Simulation summary

* Mg₂BaS₃ (#71): GGA-PBEsol bulk modulus 59 GPa